DFT results

LAK run on InSbSeTe2, two-dimensional (2D) nanosheet (remark: doubtful) finished: ionization energy = 5.66 eV
PBE0@PBE run on BiSbSe3, sheet, +2.4% biaxial strain in its plane finished: ionization energy = 6.22 eV
PBEsol+D3(BJ) run on AlSe, sheet finished: ionization energy = 5.13 eV
LDA run on In2SeS, sheet (remark: doubtful) finished: ionization energy = 6.37 eV
r²SCAN run on ZrTiSnSe6, two-dimensional (2D) nanosheet, ε_biax = +1.2% in plane finished: ionization energy = 6.12 eV
PBE run on MoSe2, two-dimensional (2D) nanosheet finished: ionization energy = 5.32 eV
PBEsol run on CuBr, two-dimensional (2D) nanosheet, same cell size and shape as CuI finished: ionization energy = 5.25 eV
PBE0@PBE run on Sb2SeTe2, two-dimensional (2D) nanosheet (remark: doubtful) finished: ionization energy = 5.47 eV
r²SCAN run on InSb3S6, two-dimensional (2D) nanosheet (remark: doubtful) finished: ionization energy = 5.69 eV
optB88-vdW run on W2Mo2S5Se3, sheet, +2.4% uniaxial strain in its plane, at right angles to a shortest lattice vector (remark: doubtful) finished: ionization energy = 5.32 eV
r²SCAN run on PbI2, two-dimensional (2D) nanosheet finished: ionization energy = 6.69 eV
r²SCAN+D4 run on InSe, two-dimensional (2D) nanosheet finished: ionization energy = 6.23 eV